Calculated properties

DFT-r2SCAN gives a Zn atom (bonded to 5 O at 1.96 to 2.16 Å) in a-InZnO (In:Zn = 1:3) (quenched structure 6, no defects) (remark: such values missed their lab check; a learned potential made the glass) a ⁶⁷Zn NQCC (C_Q) of 25.4 MHz and an EFG tensor asymmetry of 0.48.

DFT-r2SCAN gives a Zn atom (bonded to 4 O at 1.91 to 2.01 Å) (the higher in coupling of 2 such) in a-InZnO (In:Zn = 1:5) (quenched structure 3, no defects) (remark: such values missed their lab check; a learned potential made the glass) a ⁶⁷Zn NQCC (C_Q) of 18.9 MHz and an EFG tensor asymmetry of 0.41.

HSE06 on r²SCAN geometries gives a Zn atom (bonded to 4 O; 2.86 Å from the defect) at an O vacancy holding two H (charge 0; as two H on metals; the missing O was bonded to 1 Ga and 3 Zn; nearest metals Ga at 1.6 Å, Zn at 2.1 Å, Zn at 2.2 Å, Zn at 3.0 Å and Zn at 3.5 Å) in a-GaZnO (Ga:Zn = 1:5) (remark: such values missed their lab check; a learned potential made the glass; includes a lasting rearrangement of the glass) a ⁶⁷Zn NQCC (C_Q) of 17.9 MHz.

HSE06 on r²SCAN geometries predicts that a Zn atom (bonded to 4 O; 3.70 Å from the defect) at an O vacancy (charge +2; the missing O was bonded to 4 Zn; nearest metals Zn at 2.4 Å, Zn at 2.8 Å, Zn at 3.0 Å, Zn at 3.1 Å and Ga at 3.6 Å) in a-In–Ga–Zn–O with cation ratio In:Ga:Zn = 1:3:6 (remark: such values missed their lab check; a learned potential made the glass; includes a lasting rearrangement of the glass) has a ⁶⁷Zn NQCC (C_Q) of 24.9 MHz.

DFT-r2SCAN predicts that a Zn atom (bonded to 4 O at 1.91 to 2.02 Å) in a-GaZnO (Ga:Zn = 1:2) (quenched structure 6, no defects) (remark: such values missed their lab check; a learned potential made the glass) has a ⁶⁷Zn NQCC (C_Q) of 15.6 MHz and an EFG tensor asymmetry of 0.68.

LAK on r²SCAN geometries predicts that a Zn atom (bonded to 4 O; 3.57 Å from the defect) at interstitial H (charge +1; as a hydroxyl; nearest metals Ga at 2.4 Å, Zn at 2.6 Å, Ga at 3.2 Å, Zn at 3.4 Å and Zn at 3.6 Å) in amorphous Ga-Zn oxide (Ga:Zn = 1:1) (remark: such values missed their lab check; a learned potential made the glass; includes a lasting rearrangement of the glass) has a ⁶⁷Zn NQCC (C_Q) of 22.0 MHz.

DFT-r2SCAN predicts that a Zn atom (bonded to 4 O at 1.94 to 2.01 Å) (the lower in coupling of 2 such) in a-InZnO (In:Zn = 1:2) (quenched structure 7, no defects) (remark: such values missed their lab check; a learned potential made the glass) has a ⁶⁷Zn NQCC (C_Q) of -15.5 MHz and an EFG tensor asymmetry of 0.49.

HSE06 on r²SCAN geometries gives a Zn atom (bonded to 4 O; 3.65 Å from the defect) at interstitial H (charge -1; as H on metal; nearest metals Zn at 1.7 Å, Ga at 1.8 Å, In at 2.6 Å, Ga at 3.0 Å and Zn at 3.0 Å) in amorphous In-Ga-Zn oxide (In:Ga:Zn = 2:1:3) (remark: such values missed their lab check; a learned potential made the glass; usually not the lowest form at this charge) a ⁶⁷Zn NQCC (C_Q) of 12.4 MHz.

DFT-r2SCAN predicts that a Zn atom (bonded to 4 O; 3.79 Å from the defect) at two interstitial H from a split H2 (charge 0; as one H on metal and a hydroxyl; the metals nearest to either H are In at 1.9 Å, Zn at 2.4 Å, Zn at 2.4 Å, Zn at 2.5 Å and Zn at 2.5 Å) in a-In–Ga–Zn–O with cation ratio In:Ga:Zn = 2:1:2 (remark: such values missed their lab check; a learned potential made the glass; the sign means little, as η is near 1) has a ⁶⁷Zn NQCC (C_Q) of -9.6 MHz and an EFG tensor asymmetry of 0.99.